1. Sr2SiGeO6 (Pmma, orthorhombic), SL with (m, n) = (2, 2): r2SCAN average distance between Ge and its 6 nearest neighbours 1.897 Å